DFT results

1. Mg3 Mo1 N3 [Cmcm]: r²SCAN convex hull distance ΔE_hull 217 meV per atom, cohesive energy of the solid 4.32 eV atom⁻¹, ρ 4.19 g/cc